DFT results

Crystal, Symmetry, Theory, Magnetic moment per atom [μB/atom]
SnLa, Cmcm, GGA-PBE, 0.0
MgCu4As2, R-3m, r²SCAN, 0.0
CeH2P2O6, P-3m1, r²SCAN+rVV10, 0.0
Al2Mg6O9, P-31m, r²SCAN, 0.0
Rh2CuTlSe4, R3m, r²SCAN+rVV10, 0.0
Sr3Fe2O5, Immm, r²SCAN+U, 0.0
Sn2SiO4, C2/c, r²SCAN+rVV10, 0.0
CoNiP, F-43m, r²SCAN, 0.0